Simulation summary

r2SCAN+rVV10 predicts that the reaction MoOCl4 → MoCl4* + O* on bare Ru(0001) surface (1.01 nm² surface unit cell) has a Mo–O separation at the saddle point for the bond that breaks of 2.71 angstrom and a lower limit on the imaginary-mode wavenumber at the TS of 49 1/cm.
r2SCAN+rVV10 gives the reaction MoO2(acac)2 → MoO2(acac)* + acac* (MoO2(acac)2 = bis(acetylacetonato)dioxomolybdenum) on bare Cu(111) surface (1.48 nm² surface unit cell) (remark: crowded by its periodic images; the saddle may be that of another motion) a shorter of the two scissile molybdenum–oxygen bond distances at the transition state of 3.38 angstrom, a molybdenum–oxygen distance in the transition state for the longer of the two such bonds broken in the reaction of 5.53 angstrom and a lower limit on the imaginary-mode wavenumber at the TS of 39 1/cm.